Ge2N2O (space group Cmc21, orthorhombic)
functional: HSE06@PBE
calculated largest spacing between adjacent energy levels near the Fermi level: 4.265 eV
calculated energy gap between occupied and unoccupied states: 4.265 eV